With DFT (r2SCAN), we obtain for Rb2K5Li5Ba5Zn6GeF36 [Cm] a formation energy of -3.19 eV per atom. With DFT (r2SCAN), we obtain for AlCr2VO6 [R3] a formation energy of -2.68 eV per atom. With r2SCAN+rVV10, we obtain for Sc5N4 [R-3m] a formation energy of -2.01 eV per atom. With r2SCAN+rVV10, we obtain for Cs5BC5 [C2221] (nonmagnetic calculation) a formation energy of -0.06 eV per atom. With r2SCAN+rVV10, we obtain for Y(O2)(OH)·3H2O [P21/m] a formation energy of -1.44 eV per atom. Calculations on GaCrO3 [R-3] with hybrid DFT (HSE06) yield a formation energy of -2.14 eV per atom. Calculations on Li5Ti2TaSi3O15 [Cmme] with DFT (r2SCAN) yield a formation energy of -2.94 eV per atom. With DFT (r2SCAN), we obtain for Y7Mg22 [R3m] a formation energy of -0.04 eV per atom. With DFT (r2SCAN), we obtain for ZrNi4As2 [P42/mnm] a formation energy of -0.57 eV per atom. Calculations on V6NiPd [Pm-3] with DFT (r2SCAN) yield a formation energy of -0.15 eV per atom. Calculations on Cu2CdSi3Se8 [I-4] with DFT (r2SCAN) yield a formation energy of -0.45 eV per atom. Calculations on YAu3Zn2 [Pmmn] with DFT (r2SCAN) yield a formation energy of -0.58 eV per atom. Calculations on MgBe4Se2S3 [Imm2] with r2SCAN+rVV10 yield a formation energy of -1.17 eV per atom. With DFT (r2SCAN), we obtain for Be2Ge2As3P [C2] a formation energy of -0.27 eV per atom. Calculations on WMoTe4 [Pnma] with vdW-DF-cx yield a formation energy of -0.16 eV per atom. Calculations on SrLaCuSe3 [Pnma] with r2SCAN+rVV10 yield a formation energy of -1.83 eV per atom.